Calculated properties

Within r²SCAN, Li10Rh2H7 in P-3m1 is found to have a weight fraction released as H2 in the first step of 2.50 %.
MgBe2H6 in C2/c was studied in r2SCANh, where its weight fraction released as H2 in the first step equals 8.33 %.
Within r2SCANh, sodium tetrahydridogallate in P21/c is found to have a weight fraction released as H2 in the first step of 2.08 %.
Within r²SCAN, CaYH4 in P4/mmm is found to have a weight fraction released as H2 in the first step of 1.52 %.